Simulation summary

At the r²SCAN+rVV10 level, the reaction Mo(CO)6 → Mo(CO)5* + CO on chlorinated (-111) surface of monoclinic HfO2 with terminal and bridging Cl coverages of 2.3 and 6.9 nm⁻², respectively (cell footprint 1.31 nm²) (remark: not checked against measurements; includes the strain of a crowded layer) shows an energy change of reaction from isolated reactants to adsorbed products of 0.59 eV, an E(separated products) − E(separated reactants) of 0.76 eV and an E_des of the gaseous product of 0.16 eV.